First-principles data

r²SCAN+rVV10 with HSE06 band edges run on cubic ThTe(110)/hexagonal CuScO₂(11-20) Schottky contact (remark: this method failed a lab check: a barrier's change between two metals on one substrate) finished: electron barrier = 0.640 eV, hole barrier = 3.01 eV